* Si(110)–SiO2 interface model C with S migrating via Si³⁺–O–Pt_Si (substitutional Pt at the Si⁴⁺ position, crossing no. 12, θ(Si–O–Si) = 136°, ε = -0.1%): PET-MAD (a learned potential) energy after the jump minus energy before -2.41 eV, migration barrier 0.274 eV
* Se for Ge in the film (site 19, with 7 Ti and 1 Si as neighbours) at a contact of amorphous Ti0.50(Si,Ge)0.50 on Si0.5Ge0.5, wide sample 4: a tunnelling model on r2SCAN (VASP, relaxed) common logarithm of the specific contact resistance ρ_c in Ω·cm² -9.00